compound & space group & system & functional & remark & result \\
\hline
α-quartz SiO2 & P3221 & interstitial F next to interstitial F, charge -1, spin 1/2, about C1 symmetry, nucleus: O with 2 Si at 1.66 to 1.85 Å, with the most spin & PBEsol on HSE06 geometries & this charge is never the stable one; HSE06, which gave the structure, may spread the hole too far & a_iso(¹⁷O) -30.1 MHz; anisotropic part b of the ¹⁷O hyperfine interaction (A∥ = a_iso + 2b) -69.8 MHz; Voronoi spin population of the atom 0.449 electrons \\
monoclinic hafnium dioxide & P2₁/c & Al_Hf defect, charge +1, spin 1, about C1 symmetry, nucleus: O with 1 Al at 1.99 Å and 3 Hf at 2.20 to 2.55 Å, 3.07 Å from the atom with the most spin & HSE06 & a lower, rearranged state exists & a_iso(¹⁷O) -7.84 MHz; anisotropic part b of the ¹⁷O hyperfine interaction (A∥ = a_iso + 2b) -7.04 MHz; quadrupolar coupling constant χ of oxygen-17 -1.99 MHz; EFG asymmetry (Vxx − Vyy)/Vzz 0.81; Voronoi spin population of the atom 0.084 electrons; integrated s spin density inside the atomic PAW sphere 0.003 electrons \\
IGZO & P2/m & (Zn_Ga–Zn_Ga) defect complex, Ga and Zn ordered in rows, charge -1, spin 1/2, about Cs symmetry, nucleus: O with 1 Ga at 1.88 Å and 2 Zn at 1.94 to 1.97 Å, 2.81 Å from the atom with the most spin, mean of 2 alike & HSE06 & - & a_iso(¹⁷O) -5.01 MHz; anisotropic part b of the ¹⁷O hyperfine interaction (A∥ = a_iso + 2b) -6.40 MHz; quadrupolar coupling constant χ of oxygen-17 3.92 MHz; EFG asymmetry (Vxx − Vyy)/Vzz 0.61; Voronoi spin population of the atom 0.034 electrons; integrated s spin density inside the atomic PAW sphere 0.001 electrons \\
α-Al2O3 & R-3c & Si on Al's site next to interstitial H, charge +1, spin 1/2, about C1 symmetry, nucleus: O with 4 Al at 1.87 to 1.97 Å and 1 H at 2.01 Å, 2.01 Å from the atom with the most spin & DD-PBE0 on HSE06 geometries & this charge is never the stable one & a_iso(¹⁷O) -43.3 MHz; anisotropic part b of the ¹⁷O hyperfine interaction (A∥ = a_iso + 2b) -9.99 MHz; quadrupolar coupling constant χ of oxygen-17 2.06 MHz; Voronoi spin population of the atom 0.054 electrons \\
cubic indium sesquioxide & - & Zn_In defect, charge +1, spin 1, on the In site with 6 O at a mean 2.19 Å, about C2 symmetry, nucleus: O with 3 In at 2.16 to 2.27 Å, with the most spin, mean of 2 alike & HSE06 & a lower, rearranged state exists & a_iso(¹⁷O) -23.3 MHz; anisotropic part b of the ¹⁷O hyperfine interaction (A∥ = a_iso + 2b) -60.3 MHz; quadrupolar coupling constant χ of oxygen-17 -12.9 MHz; EFG asymmetry (Vxx − Vyy)/Vzz 0.06; Voronoi spin population of the atom 0.806 electrons; integrated s spin density inside the atomic PAW sphere 0.012 electrons \\
alpha-quartz GeO2 & P3121 & B on Ge's site, charge +1, spin 1, about C1 symmetry, nucleus: O with 1 B at 1.44 Å and 1 Ge at 1.81 Å, 2.41 Å from the atom with the most spin & DD-PBE0 on HSE06 geometries & a lower, rearranged state exists & a_iso(¹⁷O) -20.7 MHz; anisotropic part b of the ¹⁷O hyperfine interaction (A∥ = a_iso + 2b) -26.9 MHz; Voronoi spin population of the atom 0.418 electrons \\